First-principles data

With r2SCAN+rVV10, we obtain for RbEuPS4 (P21/m) a S 3p electron count per atom (filled states) of 4.6 and a band center ε_3p − E_VBM of occupied S states of -4.36 eV. Calculations on MgHf3Zn4 intermetallic (Pmmm) with DFT (r2SCAN) yield a calculated energy gap including spin-orbit interaction of 0.00 eV. With DFT (r2SCAN), we obtain for calcium scandium germanide (CaScGe2) (Amm2) a g(E_F) of 0.57 per eV per atom. Calculations on Ta2CTeS (P3m1) with r2SCAN+rVV10 yield a magnitude of C_Q(S) of 3.04 MHz and a max. NQR freq. (S) of 1.52 MHz. With r2SCAN+U shifted to the HSE06 gap, we obtain for sodium nickel ruthenium oxide (Na3Ni2RuO6) (C2/m) a calculated optical absorption onset relative to E_g of 0.29 eV, an absorption threshold for vertical transitions at α = 10 μm⁻¹ of 2.24 eV, a direct contribution to the absorption coefficient at 589 nm of 0.00 per μm and an ideal solar cell efficiency for a 0.5 μm thick absorber with direct absorption only of 16.5 %. With r2SCAN+rVV10, we obtain for rubidium sodium bismuth phosphide (Rb4Na2BiP) (P-6m2) a formation energy of -0.42 eV per atom. Calculations on C7H12ClNO6 (P-1) with r2SCAN+rVV10 yield an avg. Bader charge (C) of 0.45 e, an avg. Bader charge (H) of 0.51 e, an avg. Bader charge (O) of -1.23 e, an avg. Bader charge (N) of -1.20 e and an avg. Bader charge (Cl) of -0.74 e. With DFT (r2SCAN), we obtain for BaPtIn intermetallic (C2/m) a Ba 5d PDOS at E_F (states/eV/Ba atom) of 0.49, a Pt 5d PDOS at E_F (states/eV/Pt atom) of 0.28, an In 5s PDOS at E_F (states/eV/In atom) of 0.048 and an In 5p PDOS at E_F (states/eV/In atom) of 0.90.